When CH3O adsorbed on Mo(110) precovered with 1.1 PhMe per nm² (surface cell area 1.75 nm²) is calculated with rev-vdW-DF2 (remark: this method missed its lab check on clean surfaces; the clean surface's cell may differ in width), the E_ads − E_ads(clean surface), positive if weaker is 0.06 eV.